calcium magnesium disilicate diopside, evaluated at temperature T = 300 K | DFT-r2SCAN | 100 × F_cubic/F_harmonic at classical thermal displacements: 14 | four-phonon scattering as a percentage of all scattering of heat-carrying phonons: 9 | coherence contribution to lattice thermal conductivity in percent: 7
BaIn2Se4 (I422), at 300 K | r2SCAN+rVV10 | 100 × F_cubic/F_harmonic at classical thermal displacements: 20 | four-phonon scattering as a percentage of all scattering of heat-carrying phonons: 10 | coherence contribution to lattice thermal conductivity in percent: 5
Ba2Ta2O7 (Cmcm), at 600 K | DFT-r2SCAN | 100 × F_cubic/F_harmonic at classical thermal displacements: 21 | four-phonon scattering as a percentage of all scattering of heat-carrying phonons: 13 | coherence contribution to lattice thermal conductivity in percent: 33
SnGe₂Se₃ (P3m1), evaluated at temperature T = 300 K | r2SCAN+rVV10 | 100 × F_cubic/F_harmonic at classical thermal displacements: 22 | four-phonon scattering as a percentage of all scattering of heat-carrying phonons: 11 | coherence contribution to lattice thermal conductivity in percent: 19
ZrS₂ (zirconium disulphide) (P2₁/m), evaluated at temperature T = 600 K | DFT-r2SCAN | 100 × F_cubic/F_harmonic at classical thermal displacements: 22 | four-phonon scattering as a percentage of all scattering of heat-carrying phonons: 9 | coherence contribution to lattice thermal conductivity in percent: 4
SrCuP₂O₇ (P2₁/c), evaluated at temperature T = 600 K | DFT-r2SCAN | 100 × F_cubic/F_harmonic at classical thermal displacements: 20 | four-phonon scattering as a percentage of all scattering of heat-carrying phonons: 14 | coherence contribution to lattice thermal conductivity in percent: 41
CaBi₄Si₃O₁₃ (P6₃), evaluated at temperature T = 300 K | DFT-r2SCAN | 100 × F_cubic/F_harmonic at classical thermal displacements: 14 | four-phonon scattering as a percentage of all scattering of heat-carrying phonons: 30 | coherence contribution to lattice thermal conductivity in percent: 65
ordered Mg₀.₂Cd₀.₈Se (R3m), evaluated at temperature T = 300 K | r2SCAN+rVV10 | 100 × F_cubic/F_harmonic at classical thermal displacements: 24 | four-phonon scattering as a percentage of all scattering of heat-carrying phonons: 31 | coherence contribution to lattice thermal conductivity in percent: 2
MnCr₂S₄ (manganese thiochromite) (C2/m), evaluated at temperature T = 300 K | DFT-r2SCAN | 100 × F_cubic/F_harmonic at classical thermal displacements: 17 | four-phonon scattering as a percentage of all scattering of heat-carrying phonons: 7 | coherence contribution to lattice thermal conductivity in percent: 3
monoclinic CaGe₂O₅, evaluated at temperature T = 600 K | DFT-r2SCAN | 100 × F_cubic/F_harmonic at classical thermal displacements: 20 | four-phonon scattering as a percentage of all scattering of heat-carrying phonons: 11 | coherence contribution to lattice thermal conductivity in percent: 21
Ba₂Zn₂Ga₂Cr₇Sn₂O₂₂ (P-3m1), evaluated at temperature T = 300 K | r2SCAN+U | 100 × F_cubic/F_harmonic at classical thermal displacements: 15 | four-phonon scattering as a percentage of all scattering of heat-carrying phonons: 5 | coherence contribution to lattice thermal conductivity in percent: 7
CaMg₆NiO₈ (P4/mmm), evaluated at temperature T = 300 K | r2SCAN+U | 100 × F_cubic/F_harmonic at classical thermal displacements: 13 | four-phonon scattering as a percentage of all scattering of heat-carrying phonons: 7